Simulation summary

[B3LYP] tetragonal MgBeSn2As4 (space group I-4): static dielectric constant = 13.0
[r²SCAN+rVV10] tetragonal ZnIn2SnP4 (space group I-42m): static dielectric constant = 12.7
[HSE] tetragonal Li2MgGeTe4 (space group I-4): static dielectric constant = 7.9
[r²SCAN+U, with HSE06's ε∞] triclinic ZnCo3Fe8O16 (space group P1): static dielectric constant = 13.8
[r²SCAN] rhombohedral LuCu3S3 (space group R-3): static dielectric constant = 15.2
[r²SCAN] La3YSc4O12 (space group Pm): static dielectric constant = 28.6
[r²SCANh] tetragonal CsN3: static dielectric constant = 5.7
[r²SCANh] cubic ZnTe: static dielectric constant = 10.1; vs expt.: static permittivity 10.1 (zincblende, single crystal)